First-principles data

Calculations on Cs2GeF2BrCl3 (space group Fmm2) with DFT-HSE06 yield a formation energy of -1.90 eV/atom.
Calculations on V6Pd3NiAg2 (space group C2/m) with DFT-HSE06 yield a formation energy of 0.04 eV/atom.
With MACE-MPA-0 (machine-learned potential), we obtain for MoW5Fe2S8 (space group P1) a formation energy of -0.37 eV/atom.
Calculations on Ta3WMo (space group C2/m) with DFT-r2SCAN yield a formation energy of -0.14 eV/atom.
Calculations on La2Rh2Au (space group P4/mbm) with r²SCAN+D3(BJ) yield a formation energy of -0.77 eV/atom.
With PET-OMat-S (machine-learned potential), we obtain for La5NiTe2 (space group Pbam) a formation energy of -0.87 eV/atom.
Calculations on ZnCdTaN3 (space group C2/m) with PET-OMAD-S (machine-learned potential) yield a formation energy of -0.34 eV/atom.
With rVV10, we obtain for LaH2Cl (space group R-3m) a formation energy of -1.34 eV/atom.
With rev-vdW-DF2, we obtain for InSb5Te9 (space group P31m) a formation energy of -0.14 eV/atom.
With DFT-r2SCAN, we obtain for Cs2RuF2IBr3 (space group Fmm2) a formation energy of -1.69 eV/atom.
With DFT-PBEsol, we obtain for MoW3Cr2Pd2N2 (space group Fmmm) a formation energy of -0.17 eV/atom.
Calculations on Co4Pt3 (space group I4/mmm) with DFT-r2SCAN yield a formation energy of -0.08 eV/atom.
Calculations on Ti12Hf3In (space group Imm2) with PET-OMat-S (machine-learned potential) yield a formation energy of 0.01 eV/atom.
Calculations on Sc3Ru2Ir (space group P-3m1) with DFT-PBEsol yield a formation energy of -0.70 eV/atom.
Calculations on Pt2AgSe3 (space group P-3m1) with DFT-HSE06 yield a formation energy of -0.44 eV/atom.
With DFT (LDA), we obtain for two-layer pseudowollastonite (CaSiO3) (space group C2/c) (remark: doubtful: it includes the strain energy of another functional's geometry) a formation energy of -3.38 eV/atom. In experiments on it, the formation enthalpy is -1578 kJ/mol (α, pseudowollastonite, 298 K).
With r²SCAN+D3(BJ), we obtain for a 2D slab of HgTeCl (space group P-1) (1 layer) a formation energy of -0.36 eV/atom.
Calculations on a 2D slab of In5GaSe3S3 (space group Cm) (1 layer) with rVV10 yield a formation energy of -0.48 eV/atom.
Calculations on SrCdH4F8 (space group F222) with DFT-PBEsol yield a formation energy of -2.30 eV/atom.
With DFT-HSE06, we obtain for Pd3Ni3AgAu2In6 (space group R3) a formation energy of -0.34 eV/atom.
With DFT-PBEsol, we obtain for Mg5Zn3O8 (space group Pm) a formation energy of -2.24 eV/atom.
With DFT-r2SCAN, we obtain for Cd4I5Br3 (space group Pm) (remark: doubtful: it includes the strain energy of another functional's geometry) a formation energy of -0.98 eV/atom.
With DFT-HSE06, we obtain for Na2LaSbTe3S (space group Pm) a formation energy of -1.13 eV/atom.
Calculations on SbAs2Se6 (space group C2/c) with PET-MAD-S 1.6 (machine-learned potential) yield a formation energy of -0.04 eV/atom.
With SevenNet-0+D3(BJ) (machine-learned potential), we obtain for Zn12Sb5As3O24 (space group P1) a formation energy of -1.39 eV/atom.
With PET-OMat-S (machine-learned potential), we obtain for nickel monogermanide (space group P4/nmm) a formation energy of -0.21 eV/atom.
With DFT-PBEsol, we obtain for TaNbO5 (space group Pmc2_1) a formation energy of -2.75 eV/atom.
Calculations on HfSc2PdCu2Zn3 (space group Amm2) with DFT-PBEsol yield a formation energy of -0.40 eV/atom.
With WC, we obtain for BaSrHfS4 (space group P2_1/m) (remark: doubtful: it includes the strain energy of another functional's geometry) a formation energy of -2.06 eV/atom.
With DFT-HSE06, we obtain for Zr3Ti2NbSn2Pb (space group Amm2) a formation energy of -0.37 eV/atom.
Calculations on K2YScTe8 (space group P422) with PET-OMat-S (machine-learned potential) yield a formation energy of -0.89 eV/atom.
Calculations on BiAs3Se6 (space group P2_1/m) with DFT-HSE06 (remark: doubtful: it includes the strain energy of another functional's geometry) yield a formation energy of -0.14 eV/atom.